Crystal	Space group	Method	Result
AgAuCl6	C2/m, No. 12	r2SCAN+rVV10 shifted to the HSE06 gap	calculated absorption onset energy minus bandgap 0.63 eV; photon energy hν at the 10 per micron onset of direct absorption 2.46 eV; 589 nm absorption coefficient due to k-conserving transitions 0.46 per μm; photovoltaic efficiency limit of a 0.5 μm film from direct optical transitions 14.6 %
Th2Zn	I4/mcm, No. 140	r2SCAN meta-GGA	11 component of the elastic stiffness tensor in Voigt notation 102 GPa; 12 component of the elastic stiffness tensor in Voigt notation 52.2 GPa; 13 component of the elastic stiffness tensor in Voigt notation 55.1 GPa; 33 component of the elastic stiffness tensor in Voigt notation 100 GPa; 44 component of the elastic stiffness tensor in Voigt notation 37.8 GPa; 66 component of the elastic stiffness tensor in Voigt notation 37.8 GPa
Sc2ZnGa5	Pbam, No. 55	r2SCAN meta-GGA	ε″ (interband, 0.5 eV) 27; ε″ (interband, 0.75 eV) 15; ε″ (interband, 1 eV) 15; ε″ (interband, 1.25 eV) 22; ε″ (interband, 1.5 eV) 40; ε″ (interband, 2 eV) 44
CsPdP2O7	C2, No. 5	r2SCAN meta-GGA	closest P–O contact distance 1.51 Å; closest Pd–O contact distance 2.02 Å; closest Cs–O contact distance 3.14 Å
ordered KBr0.5Cl0.5	R-3m, No. 166	r2SCAN+rVV10 shifted to the HSE06 gap	static refractive index n(0) 1.58; electronic part of the relative permittivity (ε_el) 2.50; refractive index n (λ = 589 nm) 1.60; optical birefringence (λ → ∞) 0.001; optical birefringence at 589 nm 0.001; V-number 43
Rb3Na2CuF9	P-3m1, No. 164	r2SCAN meta-GGA	enthalpy of formation -2.50 eV per atom
Tl3Sr2NpS6	C2/m, No. 12	r2SCAN+rVV10	hole effective mass along c 0.63 m0; hole effective mass perpendicular to the bc plane 1.2 m0; m*_h,b 1.9 m0
Sr8PdGe2	C2/m, No. 12	r2SCAN meta-GGA	electric field gradient V_zz at Pd -5.69 ×10²¹ V/m²; EFG asymmetry (Pd) 0.17; Pd quadrupolar coupling constant C_Q (absolute value) 90.7 MHz; highest-frequency Pd NQR line 27.1 MHz; electric field gradient V_zz at Ge 3.19 ×10²¹ V/m²; EFG asymmetry (Ge) 0.79
Ba2AuGa2	C2/c, No. 15	r2SCAN meta-GGA	perceptual lightness L* 75; CIE 1976 a* coordinate 2; b* coordinate in CIELAB colour space 1; C* value in CIELAB color space 2
Y2RuPt3Ga4	P-4m2	r2SCAN meta-GGA	ε′(633 nm) -2.2; ε_2 at 633 nm 18
MoMnRh2	I4/mmm, No. 139	r2SCAN meta-GGA	highest spin moment in any atom-centred sphere 3.60 μB
Ba6PtAgAu	P-31c, No. 163	r2SCAN meta-GGA	volume per atom 47.9 Å³/atom